Simulation summary

VReS2Te2 (space group P-6m2, no. 187)
functional: LDA
electronic DOS in a window of about ±0.2 eV centered on the Fermi energy: 0.532 states/eV per atom

ordered Si0.625Ge0.375 (space group P-43m, no. 215), uniaxial strain ε = -2.25% along [110]
functional: Tersoff (force field)
E(ε) − E(0): 4.762 meV per atom
uniaxial stress (tension positive): -3.191 GPa